RPBE predicts that C diffusion along the Σ7 (0001) twist grain boundary in hcp Ru (remark: the same calculation in r2SCAN missed its lab check) has an energy of substitutional C relative to the lowest-energy C configuration there of 1.85 eV and an energy of interstitial C above the most favourable C configuration there of 0.00 eV.

RPBE predicts that C diffusion along the coincidence interface of Ru(0001) with N-terminated wurtzite AlN(000-1) (coincidence-site match of 4:3 surface cells, θ = 30°, AlN strain 0.5%, 0.5%) (remark: the same calculation in r2SCAN missed its lab check; an idealized interface) has an energy of substitutional C relative to the lowest-energy C configuration there of 0.67 eV and an energy of interstitial C above the most favourable C configuration there of 0.00 eV.

PBEsol predicts that C diffusion along the Σ13 (431)[-111] symmetric tilt grain boundary in fcc Cu (remark: the same calculation in r2SCAN missed its lab check) has an energy of substitutional C relative to the lowest-energy C configuration there of 0.00 eV and an energy of interstitial C above the most favourable C configuration there of 0.03 eV.

RPBE predicts that C diffusion along the coincidence interface of Cu(001) with TiN(001) (coincidence-site match of 13:9 surface cells, θ = 33.7°, TiN strain 1.5%, 1.5%) (remark: the same calculation in r2SCAN missed its lab check; an idealized interface) has an energy of substitutional C relative to the lowest-energy C configuration there of 0.04 eV and an energy of interstitial C above the most favourable C configuration there of 0.00 eV.